Simulation summary

C on Si's site near the interface of nitrided SiO2 on the polar faces of 4H-SiC, 5.8 Å into the 4H-SiC from interface 1, the Si face, (0001), of 4H-SiC against nitrided SiO2, at a site bonded to 4 C / hybrid DFT (HSE06) (remark: one site in one model) / net spin moment, q = -2 0.00 Bohr magnetons / d_min of the C atom (bond to C, q = -2) 1.538 Å / atomic charge of C in the intrinsic atomic orbital basis, charge state -2 -0.26 e
near-interface H interstitial in Si3N4/Si(001), 0.5 Å into the Si from interface 1, bonded to 1 N at charge +1, bonded to 1 Si at charge -1 / hybrid DFT (HSE06) (remark: one site in one model; its depth differs with its charge) / net spin moment, q = -1 0.00 Bohr magnetons / minimum bond length at the H atom (H–Si bond), charge state -1 1.5 Å / atomic charge of H in the intrinsic atomic orbital basis, charge state -1 -0.24 e
oxygen vacancy (V_O) close to the interface between amorphous SiO2 and amorphous InGaZnO4 (model 2), 0.4 Å into the amorphous SiO2 from interface 1, at a site bonded to 2 In + 1 Si / hybrid DFT (HSE06) (remark: one site in one model) / net spin moment, q = 0 0.00 Bohr magnetons / minimum Si-In distance across the vacancy (q = 0) 2.65 Å
oxygen vacancy near the a-HfO2/a-Al2O3 interface, 0.3 Å into the amorphous Al2O3 from interface 2, at a site bonded to 1 Al + 2 Hf / hybrid DFT (HSE06) (remark: one site in one model; the defect moves or rebonds away from this site) / net spin moment, q = +2 0.00 Bohr magnetons / minimum Al-Hf distance across the vacancy (q = +2) 3.23 Å
an O vacancy with added NH near the interface of amorphous HfO2 on amorphous In3GaZn2O8, 0.5 Å into the amorphous In3GaZn2O8 from interface 1 / hybrid DFT (HSE06) (remark: one site in one model; the passivant doesn't stay bonded at the defect) / net spin moment, q = +3 1 Bohr magnetons / largest Hirshfeld atomic magnetic moment, on N, in charge state +3 0.55 Bohr magnetons
vacant O site near the junction of Al2O3 with the (001) surface of Ge, 3.4 Å into the amorphous Al2O3 from interface 2, the lower (001) face of Ge against Al2O3, at a site bonded to 3 Al / hybrid DFT (HSE06) (remark: one site in one model) / net spin moment, q = 0 0.00 Bohr magnetons / R_min(Al-Al) across the vacancy (charge 0) 2.73 Å
oxygen vacancy with incorporated hydrogen near the interface between amorphous Al2O3 and the amorphous InGaZnO4 beneath it, 5.1 Å into the amorphous Al2O3 from interface 2 / hybrid DFT (HSE06) (remark: one site in one model) / net spin moment, q = +1 0.00 Bohr magnetons / minimum bond length at the H atom (H–Al bond), charge state +1 1.581 Å / atomic charge of H in the intrinsic atomic orbital basis, charge state +1 -0.27 e
an O vacancy with added 2 H near the interface of amorphous HfO2 on amorphous InGaZnO4, 5.7 Å into the amorphous HfO2 from interface 1 / hybrid DFT (HSE06) (remark: one site in one model; the passivant doesn't stay bonded at the defect) / net spin moment, q = +4 0.00 Bohr magnetons
single Ti atom adsorbed on a free-standing β-arsenene monolayer / hybrid DFT (HSE06) (remark: such sites, shapes and spins missed their lab check) / M_tot (spin only, q = -1) 1 Bohr magnetons / Ti–As bond length to the nearest neighbor (q = -1) 2.37 Å / Bader charge of the Ti atom in charge state -1 1.38 e
single helium atom on an unsupported h-BN monolayer missing one boron atom, in its physisorption well / rev-vdW-DF2 on r2SCAN+rVV10 geometries / net spin moment 1 Bohr magnetons / size of the largest atomic moment that opposes the main one (in its PAW sphere) 0.38 μB / size of the largest atomic moment (in its PAW sphere) 0.52 μB
Ga3≡N• dangling bond near the SiO2/polar GaN interfaces, 1.1 Å into the GaN from interface 2, the N face, (000-1), of GaN against SiO2 / hybrid DFT (HSE06) (remark: one site in one model) / net spin moment, q = -1 0.00 Bohr magnetons / minimum bond length at the N atom (N–Ga bond), charge state -1 1.835 Å / atomic charge of N in the intrinsic atomic orbital basis, charge state -1 -0.92 e
interstitial H near the SiO2/Si0.5Ge0.5(001) interface, with the Si0.5Ge0.5 strained to Si, 5.6 Å into the amorphous SiO2 from interface 1, bonded to 1 O at charge +1, bonded to 1 Si at charge -1 / hybrid DFT (HSE06) (remark: one site in one model) / net spin moment, q = +1 0.00 Bohr magnetons / minimum bond length at the H atom (H–O bond), charge state +1 1.049 Å / atomic charge of H in the intrinsic atomic orbital basis, charge state +1 0.39 e
isolated cesium adatom on an unsupported 2H-WS2 monolayer / hybrid DFT (HSE06) (remark: a carrier spreads over the cell; such sites, shapes and spins missed their lab check) / M_tot (spin only, q = 0) 1 Bohr magnetons / Cs–S bond length to the nearest neighbor (q = 0) 3.44 Å / height of the Cs atom above the outermost atomic plane (q = 0) 2.89 Å / Bader charge of the Cs atom in charge state 0 0.91 e
oxygen vacancy near the a-HfO2/a-InGaZn4O7 interface, 0.2 Å into the amorphous HfO2 from interface 1, at a site bonded to 2 Hf + 1 Zn / hybrid DFT (HSE06) (remark: one site in one model) / net spin moment, q = +1 1 Bohr magnetons / minimum Hf-Zn distance across the vacancy (q = +1) 3.46 Å / largest Hirshfeld atomic magnetic moment, on Zn, in charge state +1 0.29 Bohr magnetons
N-site Ti substitutional in a freestanding hexagonal BN sheet / hybrid DFT (HSE06) (remark: the same atoms are lower as another defect; such sites, shapes and spins missed their lab check) / M_tot (spin only, q = +2) 3 Bohr magnetons / Ti–B bond length to the nearest neighbor (q = +2) 2.22 Å / Bader charge of the Ti atom in charge state +2 1.14 e / Ti–B bond length to the nearest neighbor (q = +1) 2.04 Å / Bader charge of the Ti atom in charge state +1 1.07 e / M_tot (spin only, q = 0) 1 Bohr magnetons
Mo on Te's site beside a vacancy of Te across the layer in free-standing monolayer 2H-MoTe2 / hybrid DFT (HSE06) (remark: such sites, shapes and spins missed their lab check) / M_tot (spin only, q = +2) 0.0 Bohr magnetons
oxygen vacancy near the a-Al2O3/a-SiO2 interface, 1.7 Å into the amorphous SiO2 from interface 1, at a site bonded to 2 Si / hybrid DFT (HSE06) (remark: one site in one model) / net spin moment, q = +2 0.00 Bohr magnetons / R_min(Si-Si) across the vacancy (charge +2) 5.15 Å
single molybdenum vacancy in a freestanding 2H-MoS2 monolayer at a biaxial tensile strain of 2% / hybrid DFT (HSE06) (remark: such sites, shapes and spins missed their lab check) / M_tot (spin only, q = 0) 2 Bohr magnetons / M_tot (spin only, q = -1) 1 Bohr magnetons
oxygen vacancy with incorporated nitrogen near the interface between amorphous Al2O3 and the amorphous InGa3Zn2O8 beneath it, 0.7 Å into the amorphous Al2O3 from interface 1 / hybrid DFT (HSE06) (remark: one site in one model) / net spin moment, q = +2 1 Bohr magnetons / minimum bond length at the N atom (N–O bond), charge state +2 1.374 Å / atomic charge of N in the intrinsic atomic orbital basis, charge state +2 -0.28 e / largest Hirshfeld atomic magnetic moment, on N, in charge state +2 0.62 Bohr magnetons
silicon vacancy close to the Si(001)/HfO2 interface, 4.6 Å into the Si from interface 1, the upper (001) face of Si against HfO2, at a site bonded to 4 Si / hybrid DFT (HSE06) (remark: one site in one model; the defect moves or rebonds away from this site) / net spin moment, q = -2 0.00 Bohr magnetons / R_min(Si-Si) across the vacancy (charge -2) 2.41 Å
oxygen vacancy near the a-HfO2/a-InGa3Zn2O8 interface, 6.3 Å into the amorphous InGa3Zn2O8 from interface 2, at a site bonded to 3 Ga + 1 Zn / hybrid DFT (HSE06) (remark: one site in one model) / net spin moment, q = +1 1 Bohr magnetons / R_min(Ga-Ga) across the vacancy (charge +1) 2.82 Å / largest Hirshfeld atomic magnetic moment, on Ga, in charge state +1 0.30 Bohr magnetons
a Ge dangling bond (backed by three Ge) near the interface of GeO2 on Ge(001), 0.8 Å into the Ge from interface 1 / hybrid DFT (HSE06) (remark: one site in one model) / net spin moment, q = 0 1 Bohr magnetons / d_min of the Ge atom (bond to Ge, q = 0) 2.418 Å / atomic charge of Ge in the intrinsic atomic orbital basis, charge state 0 0.02 e / largest Hirshfeld atomic magnetic moment, on Ge, in charge state 0 0.51 Bohr magnetons
an O vacancy near the interface of orthorhombic Hf0.5Zr0.5O2(100) on amorphous SiO2, 0.3 Å into the orthorhombic Hf0.5Zr0.5O2 from interface 2, at a site bonded to 1 Hf + 1 Si + 1 Zr / hybrid DFT (HSE06) (remark: one site in one model; the defect moves or rebonds away from this site) / net spin moment, q = +2 0.00 Bohr magnetons / minimum Si-Hf distance across the vacancy (q = +2) 2.99 Å
isolated aluminum adatom on an unsupported 2H-MoSe2 monolayer / hybrid DFT (HSE06) (remark: the spin is unsure; may be a broken-symmetry spin state; such sites, shapes and spins missed their lab check) / M_tot (spin only, q = -1) 0.0 Bohr magnetons
Si dangling bond (backed by two Si and one O) with P in place of the Si near the interface of HfO2/SiO2 on Si(001), 0.5 Å into the Si from interface 4, the lower (001) face of Si against SiO2 / hybrid DFT (HSE06) (remark: one site in one model) / net spin moment, q = 0 0.00 Bohr magnetons / minimum bond length at the P atom (P–O bond), charge state 0 1.634 Å / atomic charge of P in the intrinsic atomic orbital basis, charge state 0 0.36 e
vacancy of Se beside a vacancy of Se across the layer in free-standing monolayer GeSe (puckered) / hybrid DFT (HSE06) (remark: the same atoms are lower as another defect; such sites, shapes and spins missed their lab check) / M_tot (spin only, q = +2) 0.0 Bohr magnetons / M_tot (spin only, q = +1) 1 Bohr magnetons / M_tot (spin only, q = 0) 0.0 Bohr magnetons / M_tot (spin only, q = -1) 1 Bohr magnetons / M_tot (spin only, q = -2) 0.0 Bohr magnetons
silicon vacancy close to the Si(001)/Si4O5N2 interface, 8.9 Å into the Si from interface 2, at a site bonded to 4 Si / hybrid DFT (HSE06) (remark: one site in one model; the defect moves or rebonds away from this site) / net spin moment, q = -2 0.00 Bohr magnetons / R_min(Si-Si) across the vacancy (charge -2) 2.46 Å
H on S's site in free-standing monolayer 1T-ZrS2 / hybrid DFT (HSE06) (remark: such sites, shapes and spins missed their lab check) / M_tot (spin only, q = +1) 0.0 Bohr magnetons / H–Zr bond length to the nearest neighbor (q = +1) 2.29 Å / Bader charge of the H atom in charge state +1 -0.65 e
regular As-As bond with added 2 H near the interface of Al2O3 on As-terminated In0.5Ga0.5As(001), 1.2 Å into the In0.5Ga0.5As from interface 1, the upper As-terminated (001) face of In0.5Ga0.5As against Al2O3 / hybrid DFT (HSE06) (remark: one site in one model) / net spin moment, q = +1 1 Bohr magnetons / largest Hirshfeld atomic magnetic moment, on As, in charge state +1 0.59 Bohr magnetons
interstitial H near the interface of HfO2/SiO2 on Si0.75Ge0.25(001) strained to Si, 1.0 Å into the Si0.75Ge0.25 from interface 1, the upper (001) face of Si0.75Ge0.25 against SiO2, bonded to 2 Si at charge +1, bonded to 1 Si at charge -1 / hybrid DFT (HSE06) (remark: one site in one model) / net spin moment, q = +1 0.00 Bohr magnetons / minimum bond length at the H atom (H–Si bond), charge state +1 1.578 Å / atomic charge of H in the intrinsic atomic orbital basis, charge state +1 -0.17 e
oxygen vacancy near the a-HfO2/a-SiO2 interface, 5.5 Å into the amorphous HfO2 from interface 1, at a site bonded to 3 Hf / hybrid DFT (HSE06) (remark: one site in one model) / net spin moment, q = +1 1 Bohr magnetons / R_min(Hf-Hf) across the vacancy (charge +1) 3.07 Å / largest Hirshfeld atomic magnetic moment, on Hf, in charge state +1 0.37 Bohr magnetons
an extra Zn atom in amorphous SiOₓ with x = 1.75, charge +2, mean over cells' lowest sites / DFT (r2SCAN) (remark: the glass is a bond-switching model) / net magnetic moment (spin) 0 Bohr magnetons